{"formula": "a-InGaZnO4", "case": "O atom (neighbours Ga at 1.89 Å (which has 4 O), Ga at 1.92 Å (4 O), In at 2.20 Å (5 O), Zn at 2.20 Å (5 O); 2.54 Å from the defect) at an O vacancy (charge +2; the missing O was bonded to 3 In and 1 Ga; nearest metals Ga at 2.2 Å, In at 2.2 Å, In at 2.3 Å, In at 2.6 Å and Ga at 3.4 Å)", "xc": "r²SCAN ΔSCF", "remark": "not checked against measurements; a learned potential made the glass; without the cell's charged background, about 0.2 eV higher per unit of positive charge", "ΔEB(O 1s) with respect to the pristine-film O average [eV]": 1.25}